According to rev-vdW-DF2, Al(N(CH3)2)3 adsorbed on Al/Ni-terminated NiAl(110) precovered with 2.4 dmap per nm² (1.64 nm² cell, dmap: 1-dimethylamino-2-propoxide) (remark: the surface itself rearranges; the layer rearranges into a higher form than its reference, and a lower one may exist; the layer has a lower arrangement that the search missed) has a shortest Al–Ni bond length between adsorbate and surface of 2.38 angstrom, a shortest bond from adsorbate Al to surface Al of 2.93 angstrom, a shortest N–Al bond length between adsorbate and surface of 2.03 angstrom, a maximum Al-N bond length within the adsorbate of 1.98 angstrom and a maximum C-N bond length within the adsorbate of 1.48 angstrom.